First-principles data

We ran ab initio molecular dynamics (r²SCAN, at a learned potential's melting point) on tetragonal Zn3MoZr4 (No. 123) and found that its volume of the crystal at the calculated melting point, by ab initio dynamics is 19.49 Å³ per atom.
We ran r²SCAN+rVV10 on NaGaTe2 (I4/mcm) and found that its shear modulus is 10 GPa and its Young's modulus is 28 GPa.
We ran r2SCAN on orthorhombic Pd2Se3 (No. 59) and found that its top edge of the filled d states is -1.24 eV.
We ran r2SCAN on tetragonal MnNb2B2 (No. 127) and found that its formation energy is -0.6 eV per atom.
When BaLa2O4 (Pnma) is calculated with G₀W₀@r²SCAN (with r²SCAN's spin-orbit coupling added), the calculated least direct gap by G0W0 with spin-orbit coupling is 5.11 eV and the calculated excess of the least direct gap over the band gap by G0W0 with spin-orbit coupling is 0.09 eV.
When rhombohedral GaSc3O6 (No. 148) is calculated with r2SCAN, the bulk modulus is 190 GPa.
When spinel magnesium thiochromite is calculated with r²SCAN+rVV10, the bulk modulus is 91 GPa.
We ran r²SCAN+rVV10 on B3 magnesium telluride and found that its bulk modulus is 39 GPa.
We ran r²SCAN+rVV10 on the (10-1) facet of monoclinic SrBaSiO4 (No. 11) and found that its surface energy is 0.6 J/m².
We ran PBEsol+DMFT at 600 K, paramagnetic on beta-cobalt(II) orthosilicate and found that its largest instantaneous local moment along one axis by DMFT is 2.90 μB, its paramagnet's largest lasting local moment along one axis by DMFT is 2.88 μB and its gap of the paramagnet by DMFT is 4.14 eV.
We ran r2SCAN on the (101) facet of tetragonal Zn3RhSr (No. 129) and found that its surface energy is 1.0 J/m².
We ran r2SCAN on the (110) facet of tetragonal Sc4LiO5 (No. 87) and found that its work function is 2.7 eV.
When the (010) facet of perovskite NiNdO3 (No. 62) is calculated with r2SCAN, the surface energy is 1.8 J/m².
When monoclinic MnCu4Se4 (No. 12) is calculated with r2SCAN, the volume is 18 Å³ per atom.
When tetragonal BaAl2H8 (barium tetrahydroaluminate) (No. 128) is calculated with r2SCAN, the formation energy is -0.2 eV per atom.
We ran r²SCAN+rVV10 on rhombohedral SbSiTe3 (No. 148) and found that its bulk modulus is 24 GPa.
We ran diffusion Monte Carlo on cohesion (with LDA's fixed nodes) on orthorhombic Li2O (lithia) (No. 62) and found that its cohesive energy by diffusion Monte Carlo is 3.93 eV per atom. Experimentally, Li2O (cubic, Fm-3m) has a cohesive energy of 4.0355 eV per atom (0 K).
When Ti2ZnAl (P4/mmm) is calculated with r2SCAN, the density is 4.94 g/cm³, the energy above competing phases is 1 meV/atom, the cohesive energy is 3.96 eV/atom and the states at Fermi level is 0.45 per eV per atom.
When Sr4Al6O12Te (I-43m) is calculated with diffusion Monte Carlo on cohesion (with LDA's fixed nodes), the cohesive energy by diffusion Monte Carlo is 6.03 eV per atom.
When tetragonal CuTi2 (No. 139) is calculated with r2SCAN, the bulk modulus is 134 GPa.
When monoclinic AlGa2Fe6 (No. 12) is calculated with r2SCAN, the shear modulus is 57 GPa and the Young's modulus is 153 GPa.
When tetragonal Ti5Te4 (No. 87) is calculated with r2SCAN, the shear modulus is 28 GPa and the Young's modulus is 69 GPa.
When tetragonal Co9YSi4 (No. 140) is calculated with PBEsol+DMFT at 600 K with a fixed double counting, the magnetic ions' share of the states at the poorer edge of the gap by DMFT, taken as 0 if there is no gap or a wide band sets it is 0.00 %.
When rhombohedral FeMnBiSrO6 (No. 146) is calculated with r2SCAN, the net magnetic moment is 0.0 μB per atom.